| Compound | Space group | Theory | RPA interlayer binding energy [meV Å⁻²] |
|---|---|---|---|
| Zr2Se3S3 | Pm | the RPA on parting layers (on PBEsol's orbitals, with r²SCAN+D4's spacing and relaxation) | 16.1 |